Computed values

tetragonal SnMnAg2S4 (space group I-4, no. 82), Ga-for-Sn substitution, 1 in 4 | r²SCAN (remark: doubtful) | net spin moment of the cell: 0.000 μB | largest spin moment on one atom: 4.217 μB